Calculated properties

In the lab, Ag (Fm-3m) shows a mean surface energy of 1.14 J/m². Within RPBE, the (0001) surface of 4H-Ag (P63/mmc) (16.7 Å film) is found to have a specific surface energy of 0.53 J/m².
Measurements on SiO2 (phase not stated) find a mean surface energy of 0.287 J/m². The (100) face of alpha-cristobalite SiO$_2$ (7.6-Å-thick slab) was studied in non-SCC DFTB (tight binding), where its specific surface energy equals 0.56 J/m².
Within PET-MAD-S 1.6 (machine-learned potential), the (11$\bar{2}$0) face of Al$_2$CS (R$\bar{3}$m) (8.0-Å-thick slab) is found to have a specific surface energy of 1.75 J/m².
The (110) surface of TiRuNiGa (P4mm) (4.3 Å film) was studied in PET-MAD-S 1.6 (machine-learned potential), where its specific surface energy equals 1.78 J/m².
Within r2SCAN+D3(BJ)-ATM, the (111) face of CdH$_2$ (Fm$\bar{3}$m) (11.7-Å-thick slab) (remark: doubtful: the cells may differ in a second way, such as a distortion that only some of them made, so their differences needn't come from the stated change) is found to have a specific surface energy of -0.15 J/m².
Within PBE, the (001) face of Hf$_2$MgO$_5$ (Cmcm) (5.2-Å-thick slab) (remark: doubtful: it includes the strain energy of another functional's geometry) is found to have a specific surface energy of 1.80 J/m².
The (100) face of ordered Sn$_{0.5}$Ge$_{0.5}$O$_2$ (P$\bar{4}$2$_1$m) (4.7-Å-thick slab) was studied in PBE, where its specific surface energy equals 0.68 J/m².
Within PBE, the (100) face of antiferrodistortive TiSrO$_3$ (11.1-Å-thick slab) is found to have a specific surface energy of 0.89 J/m².
Within MACE-MPA-0 (machine-learned potential), the (010) face of AlH$_3$ (Pnnm) (11.1-Å-thick slab) is found to have a specific surface energy of 0.53 J/m².
The (001) face of B31 MnP (11.7-Å-thick slab) was studied in rVV10 (remark: doubtful: it includes the strain energy of another functional's geometry), where its specific surface energy equals 2.07 J/m².
The (100) face of NiTiGe$_2$ (Pmn2$_1$) (7.7-Å-thick slab) was studied in PBEsol, where its specific surface energy equals 1.31 J/m².
The (101) surface of C16 Zr2Ni (I4/mcm) (4.0 Å film) was studied in PBEsol, where its specific surface energy equals 1.93 J/m².
The (110) face of SnTiSe$_4$ (Imma) (5.3-Å-thick slab) was studied in PBE, where its specific surface energy equals 0.19 J/m².
Within PET-MAD-S 1.6 (machine-learned potential), the (001) surface of Zn2As3I (C2/c) (3.9 Å film) is found to have a specific surface energy of 0.35 J/m².
In experiments on TiC (Fm-3m), the mean surface energy is 1.19 J/m² (face). Within PBE, the (001) surface of rock-salt TiC (Fm-3m) (6.4 Å film) is found to have a specific surface energy of 1.68 J/m².
Within PET-OMAD-S (machine-learned potential), the (110) face of ordered TiGa$_{0.5}$Al$_{0.5}$ (Pmmm) (9.3-Å-thick slab) is found to have a specific surface energy of 1.75 J/m².